Simulation summary

Compound, Space group, Method, Result
SrAgSn₃, "I4mm, no. 107", rSCAN, electronic density of states near the Fermi level (within about 0.2 eV) 0.267 states/eV per atom
MnAlH6, R-3, GGA-PBEsol, wavenumber of the lowest-lying optical phonon at the Brillouin zone centre (negative if imaginary) 155.9 cm⁻¹
MgYZn₂Pb, "I-4m2, no. 119", HSE, wavenumber of the lowest-lying optical phonon at the Brillouin zone centre (negative if imaginary) 67.33 cm⁻¹
Zr₄CO₃, "Pm-3m, no. 221", TM, electronic density of states near the Fermi level (within about 0.4 eV) 0.428 states/eV per atom